DFT results

* Ca2OF2 [P-3m1]: LDA Voigt–Reuss–Hill shear modulus 48.97 GPa, Hill-averaged Young's modulus 127.4 GPa, elastic modulus C11 176.2 GPa, elastic modulus C12 90.92 GPa, elastic modulus C13 75.63 GPa
* Sr3Bi2S6 [R-3m]: MACE-MPA-0+D3(BJ) (machine-learned potential) Voigt–Reuss–Hill shear modulus 23.50 GPa, Hill-averaged Young's modulus 58.28 GPa, elastic modulus C11 89.96 GPa, elastic modulus C12 25.70 GPa, elastic modulus C13 23.73 GPa, elastic modulus C33 38.87 GPa
* Y3Rh2CuIn3 [P-62m]: PET-OMAD-S (machine-learned potential) Voigt–Reuss–Hill shear modulus 36.79 GPa, Hill-averaged Young's modulus 97.57 GPa, elastic modulus C11 138.0 GPa, elastic modulus C12 67.42 GPa, elastic modulus C13 78.93 GPa, elastic modulus C33 115.4 GPa
* NiRhLa2B2N2 [P-4m2]: PET-OMat-S (machine-learned potential) Voigt–Reuss–Hill shear modulus 66.90 GPa, Hill-averaged Young's modulus 175.4 GPa, elastic modulus C11 206.8 GPa, elastic modulus C12 134.5 GPa, elastic modulus C13 115.4 GPa, elastic modulus C33 247.9 GPa
* Ni2RhIrMo4 [P4/mmm]: PET-OMat-S (machine-learned potential) Voigt–Reuss–Hill shear modulus 106.7 GPa, Hill-averaged Young's modulus 280.6 GPa, elastic modulus C11 319.3 GPa, elastic modulus C12 228.9 GPa, elastic modulus C13 206.1 GPa, elastic modulus C33 361.8 GPa
* Al4Pd3AgNa2 [P-4m2]: PET-OMAD-S (machine-learned potential) (remark: doubtful: it relaxed to a cell whose proportions differ from the given one's by over 8%) Voigt–Reuss–Hill shear modulus 15.77 GPa, Hill-averaged Young's modulus 44.05 GPa, elastic modulus C11 77.95 GPa, elastic modulus C12 58.82 GPa, elastic modulus C13 76.58 GPa, elastic modulus C33 108.4 GPa
* Ga3InAs3Sb [P3m1], fixed InGa3P3Sb cell: PET-MAD-S 1.6 (machine-learned potential) Voigt–Reuss–Hill shear modulus 33.14 GPa, Hill-averaged Young's modulus 87.82 GPa, elastic modulus C11 129.4 GPa, elastic modulus C12 64.90 GPa, elastic modulus C13 49.71 GPa, elastic modulus C33 167.4 GPa
* La2S2HF [P-6m2], fixed La2Se2HF cell: PET-MAD-S 1.6+D3(BJ) (machine-learned potential) Voigt–Reuss–Hill shear modulus 33.74 GPa, Hill-averaged Young's modulus 85.76 GPa, elastic modulus C11 129.0 GPa, elastic modulus C12 64.56 GPa, elastic modulus C13 21.66 GPa, elastic modulus C33 103.0 GPa
* Pd6SbTe2 [I4mm]: PET-OMat-S (machine-learned potential) Voigt–Reuss–Hill shear modulus 20.79 GPa, Hill-averaged Young's modulus 57.91 GPa, elastic modulus C11 114.8 GPa, elastic modulus C12 64.84 GPa, elastic modulus C13 83.00 GPa, elastic modulus C33 127.8 GPa
* Co6MoW [P-6m2]: MACE-MPA-0 (machine-learned potential) Voigt–Reuss–Hill shear modulus 135.3 GPa, Hill-averaged Young's modulus 346.0 GPa, elastic modulus C11 458.9 GPa, elastic modulus C12 153.7 GPa, elastic modulus C13 155.8 GPa, elastic modulus C33 497.1 GPa
* Mn7Pt [P-6m2]: SevenNet-0 (machine-learned potential) Voigt–Reuss–Hill shear modulus 70.85 GPa, Hill-averaged Young's modulus 197.1 GPa, elastic modulus C11 398.1 GPa, elastic modulus C12 308.4 GPa, elastic modulus C13 200.7 GPa, elastic modulus C33 501.3 GPa
* CoCa3O [Pm-3m]: HSE06 (remark: doubtful) Voigt–Reuss–Hill shear modulus 30.83 GPa, Hill-averaged Young's modulus 76.05 GPa, elastic modulus C11 77.27 GPa, elastic modulus C12 32.69 GPa, elastic modulus C44 38.31 GPa, VRH Poisson's ratio 0.233
* CuMo8 [I4/mmm]: PET-OMat-S (machine-learned potential) Voigt–Reuss–Hill shear modulus 58.67 GPa, Hill-averaged Young's modulus 161.8 GPa, elastic modulus C11 295.8 GPa, elastic modulus C12 192.6 GPa, elastic modulus C13 164.6 GPa, elastic modulus C33 362.2 GPa
* SbInF6 [R-3]: r²SCAN Voigt–Reuss–Hill shear modulus 14.55 GPa, Hill-averaged Young's modulus 33.04 GPa, elastic modulus C11 27.36 GPa, elastic modulus C12 -3.12 GPa, elastic modulus C13 18.83 GPa
* Ni7Rh2 [Fmmm]: SevenNet-l3i5 (machine-learned potential) Voigt–Reuss–Hill shear modulus 76.27 GPa, Hill-averaged Young's modulus 205.4 GPa, VRH Poisson's ratio 0.347, longitudinal acoustic velocity (polycrystalline average) 5.784 km s⁻¹, transverse acoustic velocity vT in polycrystalline form 2.802 km s⁻¹, Debye temperature derived from elastic moduli 412.8 K
* Cu: GFN1-xTB (tight binding) Voigt–Reuss–Hill shear modulus 17.89 GPa, Hill-averaged Young's modulus 49.58 GPa, elastic modulus C11 86.84 GPa, elastic modulus C12 64.76 GPa, elastic modulus C44 24.73 GPa, VRH Poisson's ratio 0.385; vs experiment: shear modulus = 44 GPa (approximate), Young's modulus = 129.8 GPa (fcc), C11 = 168.4 GPa (fcc), C12 = 122.5 GPa (fcc, single crystal, listed beside 0 K calculations), C44 = 75 GPa (from elastic measurements), Poisson's ratio = 0.34 (fcc, 298 K)
* Mg3TeSe2 [Immm]: SevenNet-l3i5 (machine-learned potential) Voigt–Reuss–Hill shear modulus 29.85 GPa, Hill-averaged Young's modulus 75.61 GPa, VRH Poisson's ratio 0.267, longitudinal acoustic velocity (polycrystalline average) 4.640 km s⁻¹, transverse acoustic velocity vT in polycrystalline form 2.617 km s⁻¹, Debye temperature derived from elastic moduli 305.8 K
* Ti4VGa3 [I4/mmm]: r²SCAN Voigt–Reuss–Hill shear modulus 56.34 GPa, Hill-averaged Young's modulus 148.5 GPa, elastic modulus C11 241.7 GPa, elastic modulus C12 42.77 GPa, elastic modulus C13 122.7 GPa, elastic modulus C33 166.0 GPa
* Ca2TiSe4 [Cmmm]: SevenNet-l3i5 (machine-learned potential) Voigt–Reuss–Hill shear modulus 20.07 GPa, Hill-averaged Young's modulus 51.10 GPa, VRH Poisson's ratio 0.273, longitudinal acoustic velocity (polycrystalline average) 4.127 km s⁻¹, transverse acoustic velocity vT in polycrystalline form 2.306 km s⁻¹, Debye temperature derived from elastic moduli 252.0 K
* YMg2SbO6 [R3]: SevenNet-l3i5 (machine-learned potential) Voigt–Reuss–Hill shear modulus 71.84 GPa, Hill-averaged Young's modulus 183.4 GPa, elastic modulus C11 245.7 GPa, elastic modulus C12 106.0 GPa, elastic modulus C13 81.57 GPa, elastic modulus C33 211.1 GPa
* CoRh2Nb [P4/mmm]: SevenNet-0 (machine-learned potential) Voigt–Reuss–Hill shear modulus 62.99 GPa, Hill-averaged Young's modulus 174.4 GPa, elastic modulus C11 297.7 GPa, elastic modulus C12 215.9 GPa, elastic modulus C13 221.6 GPa, elastic modulus C33 374.8 GPa
* BeCN2 [I-42d]: PET-OMat-S (machine-learned potential) Voigt–Reuss–Hill shear modulus 51.87 GPa, Hill-averaged Young's modulus 134.2 GPa, elastic modulus C11 129.7 GPa, elastic modulus C12 46.39 GPa, elastic modulus C13 102.1 GPa, elastic modulus C33 408.6 GPa
* CuPt12Mn3 [P4/mmm]: SevenNet-0 (machine-learned potential) Voigt–Reuss–Hill shear modulus 42.14 GPa, Hill-averaged Young's modulus 118.8 GPa, elastic modulus C11 257.5 GPa, elastic modulus C12 199.3 GPa, elastic modulus C13 197.5 GPa, elastic modulus C33 260.4 GPa
* TaNb2TiCo8 [P3m1]: MACE-MPA-0 (machine-learned potential) Voigt–Reuss–Hill shear modulus 64.20 GPa, Hill-averaged Young's modulus 174.1 GPa, elastic modulus C11 313.8 GPa, elastic modulus C12 164.1 GPa, elastic modulus C13 147.8 GPa, elastic modulus C33 277.3 GPa
* AlIn3YN5 [Imm2]: SevenNet-l3i5 (machine-learned potential) Voigt–Reuss–Hill shear modulus 44.98 GPa, Hill-averaged Young's modulus 121.1 GPa, VRH Poisson's ratio 0.346, longitudinal acoustic velocity (polycrystalline average) 5.766 km s⁻¹, transverse acoustic velocity vT in polycrystalline form 2.796 km s⁻¹, Debye temperature derived from elastic moduli 376.7 K
* PbInScBr6 [P312]: SevenNet-l3i5 (machine-learned potential) Voigt–Reuss–Hill shear modulus 3.59 GPa, Hill-averaged Young's modulus 9.64 GPa, elastic modulus C11 19.99 GPa, elastic modulus C12 13.93 GPa, elastic modulus C13 6.54 GPa, elastic modulus C33 9.39 GPa
* NiCo5Si6 [C2/m]: MACE-MPA-0 (machine-learned potential) Voigt–Reuss–Hill shear modulus 48.97 GPa, Hill-averaged Young's modulus 137.9 GPa, VRH Poisson's ratio 0.408, longitudinal acoustic velocity (polycrystalline average) 6.778 km s⁻¹, transverse acoustic velocity vT in polycrystalline form 2.674 km s⁻¹, Debye temperature derived from elastic moduli 411.4 K
* Zr4NbN4 [I4/m], on the lattice of Ti4NbN4: MACE-MPA-0 (machine-learned potential) Voigt–Reuss–Hill shear modulus 172.0 GPa, Hill-averaged Young's modulus 463.1 GPa, elastic modulus C11 770.0 GPa, elastic modulus C12 362.9 GPa, elastic modulus C13 300.6 GPa, elastic modulus C33 1085 GPa
* Sr3As2 [Fdd2]: PET-OMat-S (machine-learned potential) Voigt–Reuss–Hill shear modulus 12.18 GPa, Hill-averaged Young's modulus 31.92 GPa, relative total energy (P-3m1 phase taken as zero) 65.34 meV atom⁻¹, VRH Poisson's ratio 0.310, longitudinal acoustic velocity (polycrystalline average) 3.482 km s⁻¹, transverse acoustic velocity vT in polycrystalline form 1.827 km s⁻¹
* Ca2MnBiO6 [C2/m]: MACE-MPA-0 (machine-learned potential) Voigt–Reuss–Hill shear modulus 53.53 GPa, Hill-averaged Young's modulus 138.6 GPa, VRH Poisson's ratio 0.294, longitudinal acoustic velocity (polycrystalline average) 5.738 km s⁻¹, transverse acoustic velocity vT in polycrystalline form 3.097 km s⁻¹, Debye temperature derived from elastic moduli 436.6 K
* CaZn2Bi2 [P-3m1]: BEEF-vdW (remark: doubtful: the cell is unstable against strain in DFT) Voigt–Reuss–Hill shear modulus 8.93 GPa, Hill-averaged Young's modulus 24.58 GPa, elastic modulus C11 60.16 GPa, elastic modulus C12 23.25 GPa, elastic modulus C13 19.62 GPa, elastic modulus C33 52.91 GPa
* COSe [R3m]: rev-vdW-DF2 Voigt–Reuss–Hill shear modulus 4.06 GPa, Hill-averaged Young's modulus 10.04 GPa, elastic modulus C11 10.63 GPa, elastic modulus C12 3.85 GPa, elastic modulus C13 0.90 GPa